At the optB88-vdW//rev-vdW-DF2 level, the bond scission of adsorbed Ir(C2H5)(CO)3 that gives Ir(C2H4)(CO)3* and H* on iridium (111) (remark: the same calculation in rev-vdW-DF2 missed its lab check; a ligand is bound by another atom than usual; only an estimate, as no saddle converged; further bonds break past the saddle) shows an intrinsic activation energy of the surface step, from the adsorbed reactant of 0.43 eV.